Simulation summary

| compound | system | method | remark | result |
|---|---|---|---|---|
| the aqueous cleavage of the Zn-O bond of Zn(OH)(H2O)2-OIn(OH)2(H2O) (a cluster model of an oxide of In, Ga, Zn or Sn, such as IGZO or ITO) by oxalic acid | 3 further explicit waters, etchant at 1 mol/L, a path on which the metal first binds the new group | r2SCAN-D4/SMD//B3LYP-D4 | this method missed its lab check; the change with temperature is unreliable; rough, as its top isn't a saddle; the metal has fewer neighbors than in many solids, so may react far more easily than its film; the metal may hold too few waters; ωB97M-V's barriers on metals are below measured ones; forms with a further bridge, which can be much lower, were left out | log10 of the Eyring rate constant per bond (s⁻¹) at 80 °C and 1 M etchant 6.9 |
| cubic strontium titanium oxide | chromium-for-titanium substitution | DFT-HSE06 | a further charge may be stable; this method missed its lab check | q_max (stable charge states) 2 e; lowest stable defect charge state -1 e |